Calculated properties

PBE0-D3(BJ)/SMD//B3LYP-D4 with no outer waters run on aqueous conversion of [Ta(O2)2(OH)3]²⁻ (distorted pentagonal bipyramidal, singlet, ligand bound by 4 O) to [Ta(HO2)(O2)(OH)4]²⁻ (pentagonal bipyramidal, singlet, ligand bound by 3 O, protonated at O), balanced by liquid water; ligand, in any protonation state: peroxide (remark: not checked against measurements) finished: ΔG°(25 °C) = 21.7 kJ mol⁻¹
RPBE//rev-vdW-DF2 run on the reaction Al(Me-amd)(C2H5)* → Al(Me-amd)* + C2H5* on Al/Sc-terminated Al3Sc(111), Me-amd: N,N'-dimethylacetamidinate finished: intrinsic activation energy of the surface step, from the adsorbed reactant = 1.01 eV
HSE06 on r2SCAN geometries run on LiNbO3 (lithium metaniobate) [R3c], LiNbO3 prototype, fully relaxed shear in the (11-20)[1-100] slip system (remark: on a coarse k-mesh that may miss the band edges) finished: band gap at the r2SCAN maximum stress = 4.60 eV
RPBE run on B substituting for Si at the coincidence interface of C54 TiSi2(001) with Si-terminated 3C-SiC(111), one solute atom in 0.59 nm², cells matched 3:7 at the surfaces, in-plane twist 10.7°, SiC strains 1.6% and 1%, abc setting ordered shortest to longest (remark: the same calculation in r2SCAN missed its lab check; an idealized interface, with no sites tried inside the SiC; includes a transfer of charge that parted faces wouldn't have) finished: Δ(2γ_int) per solute atom in the Rice-Wang model, solute on the SiC fracture surface (negative = embrittling) = -0.78 eV
r2SCAN+rVV10 run on O-adsorbed Ru(0001) (θ = 15.9 O/nm², initially adsorbate-free surface), in-plane supercell area: 0.76 nm2 finished: back-bond scission count per cell = 0.0
PBE0-D3(BJ)//ωB97X-D3(BJ) run on the gas-phase dissociative electron attachment e⁻ + AlHBr2 → AlHBr⁻ + Br (remark: not checked against measurements) finished: thermodynamic threshold (T = 0 K) = 2.61 eV
HSE06 on r2SCAN geometries run on amorphous InGaZnO4, Ga atom (bonded to 4 O; 3.80 Å from the defect) at interstitial H (charge -1; as H on metal; nearest metals Ga at 1.8 Å, In at 2.0 Å, Zn at 2.3 Å, Ga at 2.9 Å and In at 3.2 Å) (remark: such values missed their lab check; a learned potential made the glass; usually not the lowest form at this charge; includes a lasting rearrangement of the glass; the sign means little, as η is near 1) finished: ⁷¹Ga C_Q = -18.0 MHz
r2SCAN+rVV10 run on tetragonal P42/nmc HfO2 co-doped with Ta on 12.5% of cation sites and N on 6.25% of anion sites, 0 GPa, Hf28Ta4O60N4 quasirandom supercell, single configuration (remark: not checked against measurements; the tetragonal cell is distorted, and is tetragonal only on average) finished: calculated band gap Eg (counting any defect levels) = 3.69 eV
HSE06 hybrid DFT run on GaAl7N8 [Cm], C on Al's site, an ordered alloy, on the 4b site with 4 N neighbours at a mean 1.89 Å finished: nearest-neighbour distance dNN of C (neighbour: N), charge +1 = 1.56 Å, carbon displacement from the lattice site in the +1 charge state = 0.02 Å, nearest-neighbour distance dNN of C (neighbour: N), charge 0 = 1.48 Å, carbon displacement from the lattice site in the 0 charge state = 0.61 Å, nearest-neighbour distance dNN of C (neighbour: N), charge -1 = 1.56 Å, carbon displacement from the lattice site in the -1 charge state = 0.97 Å
scalar-relativistic r2SCAN run on two-atom system of uncharged Si and Ni in free space, lowest electronic state found, positive when Ni carries the partial positive charge finished: dipole moment with the atoms 0.2 Å apart = -5.74 D, dipole moment with the atoms 0.25 Å apart = -4.20 D, dipole moment with the atoms 0.3 Å apart = -3.99 D, dipole moment with the atoms 0.35 Å apart = -2.33 D, dipole moment with the atoms 0.4 Å apart = 0.09 D, dipole moment with the atoms 0.45 Å apart = -0.08 D
HSE06 hybrid DFT run on V_O+H complex in a-InGaO with In:Ga = 3:1, mean of 3 sites, each with 4 In nearest neighbours (remark: a learned potential made the glass; not checked against measurements; the RPA puts such levels lower in energy; leaves out sites that trap nothing; some of its traps are shallow in r2SCAN, and may ionise in a larger cell) finished: E_CBM - E(−/+) = -1.12 eV, trap depth below EC of the (+1/-1) level, after any downhill migration hop in each charge state = -1.36 eV
r2SCAN meta-GGA run on an N dangling bond (backed by two Si) near the interface of Si3N4 on the polar faces of GaN, 2.4 Å into the amorphous Si3N4 from interface 2, the N face, (000-1), of GaN against Si3N4, total charge +1, reaction: N-H + H on an anion → bare N + H2 (remark: one path at one site in one model; a lower spin state wasn't relaxed; not checked against measurements) finished: saddle-point energy referenced to the lone neutral dangling bond, a free H2 molecule and a hole at the GaN VBM = 0.97 eV
RPBE//r2SCAN+rVV10 run on Si0.5Ge0.5(100)-(2×1), with one Cl on each dimer atom, etch step (*Ge)2(*GeCl)SiCl + HCl(g) → (*Ge)2SiCl2 + *GeHCl (HCl breaking the Si-Ge dimer bond), at the Si that starts bonded to Cl at 2.04, Ge at 2.38, Ge at 2.39 and Ge at 2.46 Å, whose 2.46 Å bond breaks, 1.22 nm² cell (remark: not checked against measurements; one random arrangement of the alloy) finished: E_ads = E(surface + reactant) − E(surface) − E(reactant) = 0.04 eV, energy change on forming the product from the separated reactants = 0.80 eV
LAK on r2SCAN geometries run on amorphous oxide of In and Zn in the atomic ratio 1:2, H on metal at an O vacancy holding one H (charge -1; with two electrons trapped on metals) (remark: such values missed their lab check, which had only other elements; a learned potential made the glass; most sites may ionize in a larger cell; most sites are probably less stable than at charge +1) finished: average absolute value of C_Q(²H) across 4 sites = 0.050 MHz, lowest absolute value of C_Q(²H) across 4 sites = 0.038 MHz, unsigned quadrupolar coupling C_Q of the ²H nucleus, greatest value among 4 sites = 0.062 MHz, ²H NQCC (C_Q) magnitude scatter (1σ, N = 4 sites) = 0.012 MHz
LAK on r2SCAN geometries run on amorphous mixed oxide of indium, gallium and zinc in the atomic proportions 2:1:3, O atom (bonded to 1 In and 3 Zn; 3.58 Å from the defect) at interstitial H (charge -1; as a hydroxyl; nearest metals Ga at 2.4 Å, Zn at 2.5 Å, Zn at 2.5 Å, In at 2.5 Å and Zn at 2.6 Å) (remark: such values missed their lab check; a learned potential made the glass; it may ionize in a larger cell; metals trap two of the electrons, and in HSE06 such forms are almost never as stable as charge +1; includes a lasting rearrangement of the glass) finished: ¹⁷O C_Q = -2.22 MHz
rev-vdW-DF2 run on reaction Ir(MeCp)(cod)(g) + 28 H2O(g) → Ir(s) + 14 CO2(g) + 75/2 H2(g), cod: 1,5-cyclooctadiene (remark: this method missed its lab check, putting depositions too far uphill) finished: electronic reaction energy ΔEr = 12.97 eV, Gibbs free energy of reaction at 200 °C and 1 bar partial pressure of each gas = -5.37 eV, Gibbs free energy of reaction at 300 °C and 1 bar partial pressure of each gas = -7.81 eV, Gibbs free energy of reaction at 400 °C and 1 bar partial pressure of each gas = -10.36 eV